According to PBEsol+SOC, SrCa2Zn2 (space group No. 65) has an electronic density of states near the Fermi level (within about 0.2 eV) of 0.910 states/eV per atom. According to optB88-vdW, Ag5Cu (space group P4/mmm) has an electronic density of states near the Fermi level (within about 0.2 eV) of 0.286 states/eV per atom. At the LDA (VWN) level, LaCo2Ge2 (space group No. 139) shows an electronic density of states near the Fermi level (within about 0.2 eV) of 0.906 states/eV per atom. According to WC, Ni5Al3 (space group Cmmm) has an electronic density of states near the Fermi level (within about 0.2 eV) of 0.488 states/eV per atom. According to SCAN, CaNi2Si (space group No. 194) has an electronic density of states near the Fermi level (within about 0.2 eV) of 0.535 states/eV per atom. At the r²SCAN level, GeSc2STe3 (space group No. 160) shows an electronic density of states near the Fermi level (within about 0.2 eV) of 0.244 states/eV per atom. According to r²SCAN, MgLa3Y2 (space group No. 123) (-1.5% uniaxial strain along [110]) (remark: doubtful: it relaxed to a cell whose proportions differ from the given one's by over 8%) has an electronic density of states near the Fermi level (within about 0.2 eV) of 1.411 states/eV per atom, a strain-induced change in total energy of 0.485 meV/atom and an axial stress under uniaxial loading (tensile positive) of -0.276 GPa. At the SCAN level, AlB2-type TaB2 (space group P6/mmm) shows an electronic density of states near the Fermi level (within about 0.2 eV) of 0.324 states/eV per atom and a mean carrier speed at the Fermi energy of 9.224 10⁵ m/s. According to HSEsol, NiV (space group Pm-3m) has an electronic density of states near the Fermi level (within about 0.2 eV) of 0.394 states/eV per atom, a spin polarisation near the Fermi level of 88.41 % and a highest spin magnetic moment among all atomic sites of 1.796 μ_B. At the rVV10 level, ZrW2S6 (space group No. 12) shows an electronic density of states near the Fermi level (within about 0.2 eV) of 0.304 states/eV per atom, an isotropic shear modulus μ (Hill approximation) of 23.17 GPa, a VRH-averaged elastic modulus E of 59.42 GPa and a Poisson's ratio (Voigt–Reuss–Hill average) of 0.282. According to HSE, MgLu2Zn (space group P4/mmm) has an electronic density of states near the Fermi level (within about 0.2 eV) of 0.579 states/eV per atom, a mean carrier speed at the Fermi energy of 4.953 10⁵ m/s, an isotropic shear modulus μ (Hill approximation) of 25.15 GPa, a VRH-averaged elastic modulus E of 64.91 GPa, a single-crystal elastic constant C11 of 79.38 GPa and a single-crystal elastic constant C12 of 33.20 GPa. At the rVV10 level, ZrTiSe2Te2 (space group P3m1) (+0.5% uniaxial strain along [11-20]) shows an electronic density of states near the Fermi level (within about 0.2 eV) of 0.366 states/eV per atom, a strain-induced change in total energy of 0.139 meV/atom and an axial stress under uniaxial loading (tensile positive) of 0.331 GPa. At the HSE level, HfAl5 (space group No. 65) (+2% uniaxial strain along [001], other dimensions held) shows an electronic density of states near the Fermi level (within about 0.2 eV) of 0.451 states/eV per atom, a strain-induced change in total energy of 3.398 meV/atom and an axial stress under uniaxial loading (tensile positive) of 2.703 GPa. At the AM05 level, InAl2 (space group No. 139) shows an electronic density of states near the Fermi level (within about 0.2 eV) of 0.440 states/eV per atom. According to HSE, VWCN (space group No. 156) (+1.6% uniaxial strain along [11-20]) has an electronic density of states near the Fermi level (within about 0.2 eV) of 0.086 states/eV per atom. According to GGA-PBEsol, Ti3Zn2Ga (space group No. 123) (-0.75% biaxial strain in the (001) plane) has an electronic density of states near the Fermi level (within about 0.2 eV) of 0.943 states/eV per atom, a strain-induced change in total energy of 0.733 meV/atom and a half-trace of the in-plane stress tensor (compression negative) of -1.096 GPa.